DFT results

Crystal; Case; Theory; Remark; Result
CF₃C(O)CC(CF₃)O* → CF₂C(O)CC(CF₃)O* + F* on η2-CuAl(001) (Al/Cu-terminated, axis convention b < c < a); -; harmonic transition-state theory on RPBE//rev-vdW-DF2; -; "log₁₀ of the forward rate constant k_f (s⁻¹) at 200 °C 8.8; log₁₀ of the forward rate constant k_f (s⁻¹) at 300 °C 9.4; log₁₀ of the forward rate constant k_f (s⁻¹) at 400 °C 9.9; log10 of the site-normalized backward rate constant in s⁻¹ at unit coverages, 300 °C -6.3"
MoCl₅* → MoCl₄* + Cl* on H-precovered, Si-terminated Mo₃Si(110) (14.8 H/nm²); slab cell with a surface area of 1.35 nm²; harmonic transition-state theory on r2SCAN+rVV10//rev-vdW-DF2; "the same calculation in rev-vdW-DF2 missed its lab check on clean surfaces' barriers; the layer rearranges into a higher form than its reference, and a lower one may exist; a lower path, on which other bonds change too, may exist; may be too fast, as any rise to the separated fragments isn't counted"; "log₁₀ of the forward rate constant k_f (s⁻¹) at 200 °C 10.3; log₁₀ of the forward rate constant k_f (s⁻¹) at 300 °C 10.7; log₁₀ of the forward rate constant k_f (s⁻¹) at 400 °C 11.0"
reaction Ir(CH2CHCHCH2)(Cp)* → Ir(cyclo[CCHCHCHCH])(CH2CHCHCH2)* + H* on Ir(111) precovered with 7.4 O per nm²; slab cell with a surface area of 1.61 nm²; harmonic transition-state theory on rev-vdW-DF2; "this method missed its lab check on clean surfaces' barriers; may be too fast, as any rise to the separated fragments isn't counted"; "log₁₀ of the forward rate constant k_f (s⁻¹) at 200 °C 10.2; log₁₀ of the forward rate constant k_f (s⁻¹) at 300 °C 10.8; log₁₀ of the forward rate constant k_f (s⁻¹) at 400 °C 11.3"
reaction step from Al(CH₃)₃F* and WOF₃* to Al(CH₃)₂F* and WO(CH₃)F₃* on the W(110) facet; -; harmonic transition-state theory on RPBE//rev-vdW-DF2; "a pose with a barely broken bond is lower; a lower path, on which other bonds change too, may exist; further bonds break past the saddle"; "log₁₀(k_1/s⁻¹), forward step, per site with θ = 1 for each adsorbed reactant, T = 200 °C -5.2; log₁₀(k_1/s⁻¹), forward step, per site with θ = 1 for each adsorbed reactant, T = 300 °C -2.0; log₁₀(k_1/s⁻¹), forward step, per site with θ = 1 for each adsorbed reactant, T = 400 °C 0.2"
the reaction HfH(cyclo[CCHCHCHCH])CpCl* → HfH(cyclo[CCHCHCHCH])(Cp)* + Cl* on Hf/N-terminated HfN(100); -; harmonic transition-state theory on optB88-vdW//rev-vdW-DF2; the same calculation in rev-vdW-DF2 missed its lab check on barriers; "log₁₀ of the forward rate constant k_f (s⁻¹) at 200 °C 9.9; log₁₀ of the forward rate constant k_f (s⁻¹) at 300 °C 10.4; log₁₀ of the forward rate constant k_f (s⁻¹) at 400 °C 10.7; log10 of the site-normalized backward rate constant in s⁻¹ at unit coverages, 300 °C 11.6"
reaction Ru(cyclo[C(CH(CH3)2)CHCHC(CH2)CHCH])* → Ru* + cyclo[C(CH(CH3)2)CHCHC(CH2)CHCH]* on Ru(0001); -; harmonic transition-state theory on RPBE//rev-vdW-DF2; an adsorbate's ring lies on the surface, and has nearly left its metal; "log₁₀ of the forward rate constant k_f (s⁻¹) at 200 °C 9.0; log₁₀ of the forward rate constant k_f (s⁻¹) at 300 °C 9.7; log₁₀ of the forward rate constant k_f (s⁻¹) at 400 °C 10.1"
SiHI₃* dissociation to SiI₃* + H* on the CoSi₂(110) surface exposing both Co and Si; -; harmonic transition-state theory on rev-vdW-DF2; "this method missed its lab check on barriers; it probably has a faster way to split; the saddle is mainly another motion than the bond's breaking"; "log₁₀ of the forward rate constant k_f (s⁻¹) at 200 °C 9.8; log₁₀ of the forward rate constant k_f (s⁻¹) at 300 °C 10.3; log₁₀ of the forward rate constant k_f (s⁻¹) at 400 °C 10.6; log10 of the site-normalized backward rate constant in s⁻¹ at unit coverages, 300 °C 0.5; log10 of the reactive sticking coefficient at 300 °C 0.0"
reaction Zr(CH₃)I₃* + H* → ZrI₃* + CH₄* on Al-terminated D023-ZrAl₃(110); -; harmonic transition-state theory on RPBE//rev-vdW-DF2; -; "log₁₀(k_1/s⁻¹), forward step, per site with θ = 1 for each adsorbed reactant, T = 200 °C 4.9; log₁₀(k_1/s⁻¹), forward step, per site with θ = 1 for each adsorbed reactant, T = 300 °C 6.4; log₁₀(k_1/s⁻¹), forward step, per site with θ = 1 for each adsorbed reactant, T = 400 °C 7.5; log10 of the site-normalized backward rate constant in s⁻¹ at unit coverages, 300 °C 1.3"
the reaction AlH(CH3)2I* + Cu* → AlH(CH3)I* + Cu(CH3)* on Al/Cu-terminated θ-CuAl2(101); -; harmonic transition-state theory on RPBE//rev-vdW-DF2; "a bond is so stretched that an adsorbate may be little more than its pieces; the barrier may be far too high, as the path may not begin at the reactant's lowest pose; only an estimate, as no saddle converged; further bonds break past the saddle"; "log₁₀(k_1/s⁻¹), forward step, per site with θ = 1 for each adsorbed reactant, T = 200 °C -0.4; log₁₀(k_1/s⁻¹), forward step, per site with θ = 1 for each adsorbed reactant, T = 300 °C 1.8; log₁₀(k_1/s⁻¹), forward step, per site with θ = 1 for each adsorbed reactant, T = 400 °C 3.3"
the reaction AlH2Cl* → AlH2* + Cl* on Al-terminated NiAl(100); -; harmonic transition-state theory on RPBE//rev-vdW-DF2; an earlier saddle may be higher; "log₁₀ of the forward rate constant k_f (s⁻¹) at 200 °C 7.5; log₁₀ of the forward rate constant k_f (s⁻¹) at 300 °C 8.3; log₁₀ of the forward rate constant k_f (s⁻¹) at 400 °C 8.8; log10 of the site-normalized backward rate constant in s⁻¹ at unit coverages, 300 °C 7.1; log10 of the reactive sticking coefficient at 300 °C 0.0"
reaction Al(N(CH3)2)3* → Al(N(CH3)2)2* + N(CH3)2* on Al-terminated RuAl(100) precovered with 1.9 Me-amd per nm²; 1.61 nm² cell, Me-amd: N,N'-dimethylacetamidinate; harmonic transition-state theory on r2SCAN+rVV10//rev-vdW-DF2; "the same calculation in rev-vdW-DF2 missed its lab check on clean surfaces' barriers; may be too fast, as any rise to the separated fragments isn't counted"; "log₁₀ of the forward rate constant k_f (s⁻¹) at 200 °C 2.9; log₁₀ of the forward rate constant k_f (s⁻¹) at 300 °C 4.7; log₁₀ of the forward rate constant k_f (s⁻¹) at 400 °C 6.0; log10(s_r) at 300 °C, with s_r the reactive sticking coefficient without blocking by the layer 0.0"
adsorbed (CH₃)₂NNH₂ splitting into adsorbed N(CH₃)₂ and NH₂ on Rh(111) predosed with 1.9 (Cp) per nm²; slab cell with a surface area of 1.57 nm²; harmonic transition-state theory on r2SCAN+rVV10//rev-vdW-DF2; "the same calculation in rev-vdW-DF2 missed its lab check on clean surfaces' barriers; the slab's lower magnetic state isn't used; may be too fast, as any rise to the separated fragments isn't counted"; "log₁₀ of the forward rate constant k_f (s⁻¹) at 200 °C 9.3; log₁₀ of the forward rate constant k_f (s⁻¹) at 300 °C 9.9; log₁₀ of the forward rate constant k_f (s⁻¹) at 400 °C 10.3"
the reaction MoI4* → MoI3* + I* on Mo(110) precovered with 10.7 O per nm²; 1.12 nm² cell; harmonic transition-state theory on rev-vdW-DF2; "this method missed its lab check on clean surfaces' barriers; the layer rearranges into a higher form than its reference, and a lower one may exist; it may split as it lands; the layer has a lower arrangement that the search missed; the saddle has no imaginary mode on a rigid slab; may be too fast, as any rise to the separated fragments isn't counted"; "log₁₀ of the forward rate constant k_f (s⁻¹) at 200 °C 3.0; log₁₀ of the forward rate constant k_f (s⁻¹) at 300 °C 4.7; log₁₀ of the forward rate constant k_f (s⁻¹) at 400 °C 5.9"
the reaction AlI4* → AlI3* + I* on Al-terminated Al3Ti(110); -; harmonic transition-state theory on optB88-vdW//rev-vdW-DF2; "the same calculation in rev-vdW-DF2 missed its lab check on barriers; a pose with a barely broken bond is lower"; "log₁₀ of the forward rate constant k_f (s⁻¹) at 200 °C 6.8; log₁₀ of the forward rate constant k_f (s⁻¹) at 300 °C 7.8; log₁₀ of the forward rate constant k_f (s⁻¹) at 400 °C 8.5"
surface reaction SiBr₂Cl₂(a) → SiBrCl₂(a) + Br(a) on the Si termination of HfSi(210) (unit cell axes b < c < a); -; harmonic transition-state theory on r2SCAN+rVV10//rev-vdW-DF2; the same calculation in rev-vdW-DF2 missed its lab check on barriers; "log₁₀ of the forward rate constant k_f (s⁻¹) at 200 °C 9.9; log₁₀ of the forward rate constant k_f (s⁻¹) at 300 °C 10.4; log₁₀ of the forward rate constant k_f (s⁻¹) at 400 °C 10.8; log10 of the site-normalized backward rate constant in s⁻¹ at unit coverages, 300 °C -9.8; log10 of the reactive sticking coefficient at 300 °C -0.1"
dissociation of adsorbed Co(CH₂CHCH₂)(CO)₃ into adsorbed Co(CH₂CHCH)(CO)₃ and H on CH₂CHCH₂-precovered Co/Si-terminated CoSi(100) (2.6 CH₂CHCH₂/nm²); slab cell with a surface area of 1.56 nm²; harmonic transition-state theory on RPBE//rev-vdW-DF2; "may be too fast, as any rise to the separated fragments isn't counted; the reactant is unbound in this method, so this means little"; "log₁₀ of the forward rate constant k_f (s⁻¹) at 200 °C 12.5; log₁₀ of the forward rate constant k_f (s⁻¹) at 300 °C 12.9; log₁₀ of the forward rate constant k_f (s⁻¹) at 400 °C 13.1"
SiHCl₃* → SiCl₃* + H* on NiSi(111) (Ni/Si-terminated) with 1.9 nm⁻² of preadsorbed acetylacetonate; 1.54 nm² cell, acac: acetylacetonate; harmonic transition-state theory on r2SCAN+rVV10//rev-vdW-DF2; "the same calculation in rev-vdW-DF2 missed its lab check on clean surfaces' barriers; may be too fast, as any rise to the separated fragments isn't counted"; "log₁₀ of the forward rate constant k_f (s⁻¹) at 200 °C 7.9; log₁₀ of the forward rate constant k_f (s⁻¹) at 300 °C 8.5; log₁₀ of the forward rate constant k_f (s⁻¹) at 400 °C 9.0; log10(s_r) at 300 °C, with s_r the reactive sticking coefficient without blocking by the layer -3.5"
the reaction SiH3N(CH3)2* → N(CH3)2* + SiH3* on Si-terminated C54-TiSi2(111) precovered with 8.8 Br per nm²; 1.36 nm² cell; harmonic transition-state theory on rev-vdW-DF2; "this method missed its lab check on clean surfaces' barriers; the surface itself rearranges; an adsorbed state may be short-lived; it may split as it lands; the layer has a lower arrangement that the search missed; the layer rearranges into a higher form than its reference, and a lower one may exist; the search may have missed a lower arrangement of the layer; may include a further rebuilding of the surface; the layer is metastable; only an estimate, as no saddle converged; may be too fast, as any rise to the separated fragments isn't counted"; "log₁₀ of the forward rate constant k_f (s⁻¹) at 200 °C -11.5; log₁₀ of the forward rate constant k_f (s⁻¹) at 300 °C -7.8; log₁₀ of the forward rate constant k_f (s⁻¹) at 400 °C -5.2"
reaction Rh(CH₂CHCH₂)(CH₂CHCH)* → Rh(CH₂CHCH₂)* + CH₂CHCH* on Al/Rh-terminated RhAl(110) precovered with 3.0 I per nm²; slab cell with a surface area of 1.01 nm²; harmonic transition-state theory on optB88-vdW//rev-vdW-DF2; "the same calculation in rev-vdW-DF2 missed its lab check on clean surfaces' barriers; the barrier may be too high, as the path starts above the reactants' lowest state; the saddle has no imaginary mode on a rigid slab; the barrier may be too low, as DFT didn't follow the whole path"; "log₁₀ of the forward rate constant k_f (s⁻¹) at 200 °C -1.7; log₁₀ of the forward rate constant k_f (s⁻¹) at 300 °C 0.9; log₁₀ of the forward rate constant k_f (s⁻¹) at 400 °C 2.7; log10 of the site-normalized backward rate constant in s⁻¹ at unit coverages, 300 °C 2.3"
SiH₃Cl* → SiH₃* + Cl* on Ru/Si-terminated RuSi(110) (CsCl-type) with 7.2 Cl per nm² already adsorbed; slab cell with a surface area of 0.97 nm²; harmonic transition-state theory on optB88-vdW//rev-vdW-DF2; "the same calculation in rev-vdW-DF2 missed its lab check on clean surfaces' barriers; the layer rearranges into a higher form than its reference, and a lower one may exist; the saddle has no imaginary mode on a rigid slab; the surface itself rearranges"; "log₁₀ of the forward rate constant k_f (s⁻¹) at 200 °C 3.6; log₁₀ of the forward rate constant k_f (s⁻¹) at 300 °C 5.2; log₁₀ of the forward rate constant k_f (s⁻¹) at 400 °C 6.3"
conversion of Si₃H₈* and I* into SiH₃SiH₂SiH₂* and HI* over the silicon-terminated (10-11) facet of hexagonal MoSi₂; -; harmonic transition-state theory on r2SCAN+rVV10//rev-vdW-DF2; "the same calculation in rev-vdW-DF2 missed its lab check on barriers; the surface itself rearranges; the barrier may be too low, as DFT didn't follow the whole path"; "log₁₀(k_1/s⁻¹), forward step, per site with θ = 1 for each adsorbed reactant, T = 200 °C -1.7; log₁₀(k_1/s⁻¹), forward step, per site with θ = 1 for each adsorbed reactant, T = 300 °C 0.6; log₁₀(k_1/s⁻¹), forward step, per site with θ = 1 for each adsorbed reactant, T = 400 °C 2.2"
reaction OH* → H* + O* on Ni-terminated δ-Ni2Si(100) (axes b < a < c) precovered with 13.4 Si per nm²; slab cell with a surface area of 1.05 nm²; harmonic transition-state theory on optB88-vdW//rev-vdW-DF2; "the same calculation in rev-vdW-DF2 missed its lab check on clean surfaces' barriers; the surface itself rearranges; the barrier may be too high, as the path starts above the reactants' lowest state"; "log₁₀ of the forward rate constant k_f (s⁻¹) at 200 °C 3.6; log₁₀ of the forward rate constant k_f (s⁻¹) at 300 °C 5.1; log₁₀ of the forward rate constant k_f (s⁻¹) at 400 °C 6.2; log10 of the site-normalized backward rate constant in s⁻¹ at unit coverages, 300 °C -2.2"
Cl abstraction from adsorbed SiCl₃OC(CH₃)(CHC(CH₃)(O)) to give adsorbed SiCl₂OC(CH₃)(CHC(CH₃)(O)) and adsorbed Cl on the Sc/Si-terminated ScSi(010) surface (axes c < a < b); -; harmonic transition-state theory on rev-vdW-DF2; "this method missed its lab check on barriers; a lower, chelated state may have been missed; it probably has a faster way to split"; "log₁₀ of the forward rate constant k_f (s⁻¹) at 200 °C 12.5; log₁₀ of the forward rate constant k_f (s⁻¹) at 300 °C 12.6; log₁₀ of the forward rate constant k_f (s⁻¹) at 400 °C 12.7"
surface reaction Ta(CH₃)₃(NH)Cl₂* → Ta(CH₃)₂(NH)Cl₂* + CH₃* on the N termination of ε-phase TaN(10-11); -; harmonic transition-state theory on RPBE//rev-vdW-DF2; -; "log₁₀ of the forward rate constant k_f (s⁻¹) at 200 °C 12.0; log₁₀ of the forward rate constant k_f (s⁻¹) at 300 °C 12.1; log₁₀ of the forward rate constant k_f (s⁻¹) at 400 °C 12.1; log10 of the site-normalized backward rate constant in s⁻¹ at unit coverages, 300 °C -6.0"
reaction Al(EtCp)* → Al* + (EtCp)* on Al-terminated Ni2Al3(10-11); -; harmonic transition-state theory on r2SCAN+rVV10//rev-vdW-DF2; "the same calculation in rev-vdW-DF2 missed its lab check on barriers; DFT didn't follow the whole path"; "log₁₀ of the forward rate constant k_f (s⁻¹) at 200 °C 3.5; log₁₀ of the forward rate constant k_f (s⁻¹) at 300 °C 4.9; log₁₀ of the forward rate constant k_f (s⁻¹) at 400 °C 5.8; log10 of the site-normalized backward rate constant in s⁻¹ at unit coverages, 300 °C -0.5; log10 of the reactive sticking coefficient at 300 °C 0.0"